- Ce(CN2)F (Cmcm): r²SCAN number of 2p electrons per nitrogen atom in filled states 3.8, centroid of the occupied N 2p PDOS (E_VBM = 0) -5.02 eV, number of 2p electrons per fluorine atom in filled states 5.6, centroid of the occupied F 2p PDOS (E_VBM = 0) -5.54 eV
- Al3Cu2La2 (C2/m, No. 12): r²SCAN lightness in the CIE L*a*b* color space 81, CIELAB a* (+ red, − green) -1, b* (CIELAB color) 0.00, CIELAB chroma 1
- BaGa2HfCl8 (P2/m): r2SCAN+rVV10 effective hole mass along a direction tilted 15° from the normal to the a–b plane 0.86 m0, effective mass of holes in the b direction 1.1 m0, m* of holes at 15° from the a-axis 3.3 m0
- Mg3Rh3Zr (Cmmm, No. 65): r²SCAN spectral width of the indefinite-permittivity range 0.00 eV, mean imaginary part of the interband dielectric function from 800 to 2500 nm 30
- CuPd7 (Fm-3m, No. 225): r²SCAN real part of the relative permittivity at 633 nm -16, imaginary part of the dielectric constant at a wavelength of 633 nm 18
- CsHfNiS3 (P-1, No. 2): r²SCAN mean Bader charge on cesium atoms 0.82 e, mean Bader charge on nickel atoms 0.44 e, mean Bader charge on hafnium atoms 2.21 e, mean Bader charge on sulfur atoms -1.16 e
- Ca3BiP (P4/mbm): r2SCAN+rVV10 elastic constant C11 68.7 GPa, elastic constant C12 31.1 GPa, elastic constant C13 16.7 GPa, elastic constant C33 113 GPa, elastic constant C44 24.6 GPa, elastic constant C66 30.4 GPa
- MgPt6W (Fm-3m, No. 225): r²SCAN imaginary part of the dielectric constant due to interband transitions at 0.5 eV 83, imaginary part of the dielectric constant due to interband transitions at 0.75 eV 68, imaginary part of the dielectric constant due to interband transitions at 1 eV 38, imaginary part of the dielectric constant due to interband transitions at 1.25 eV 38, imaginary part of the dielectric constant due to interband transitions at 1.5 eV 36, imaginary part of the dielectric constant due to interband transitions at 2 eV 37
- Ni2PtZn (P4/mmm, No. 123): r²SCAN local magnetic moment on Ni 0.69 μ_B, local magnetic moment on Pt 0.16 μ_B
- MgCuGe (P4/nmm): r²SCAN number of 3d electrons per copper atom in filled states 9.7, normalized first moment of the occupied Cu 3d projected density of states about EF -3.52 eV, number of 4s electrons per germanium atom in filled states 1.7, normalized first moment of the occupied Ge 4s projected density of states about EF -8.77 eV, number of 4p electrons per germanium atom in filled states 3.9, normalized first moment of the occupied Ge 4p projected density of states about EF -2.99 eV
- La3MgN (Cmmm, No. 65): r2SCAN+rVV10 incompressibility 51 GPa
- AgCl8CsGa2 (P-3, No. 147): r2SCAN+rVV10 shifted to the HSE06 gap photon energy at which the direct absorption coefficient reaches 1 μm⁻¹ 5.30 eV, theoretical absorption onset relative to the band gap 0.64 eV, photon energy at which the direct absorption coefficient reaches 10 μm⁻¹ 5.72 eV, coefficient of direct absorption for 589 nm light 0.00 per μm, ideal PCE at 0.5 μm absorber thickness (direct transitions only) 0.0 %